Computed values

r2SCAN gives VLiSe$_{2}$ (space group P$\bar{3}$m1) a net moment of 0.5 μB per atom.
r²SCAN+rVV10 gives Ga$_{2}$AgS$_{3}$I (space group Cm) an energy of formation of -0.6 eV per atom.